Simulation summary

r2SCAN+rVV10 predicts that a neutral Sb atom on N's site in clean GaN(11-20) (1.14 nm² cell) has an avg. Sb-host bond length (top atomic layer) of 2.62 Å, a mean Sb–host nearest-neighbor distance in the fourth atomic layer of 2.55 Å and an average bond length between Sb and its host neighbors in the fifth atomic layer of 2.54 Å.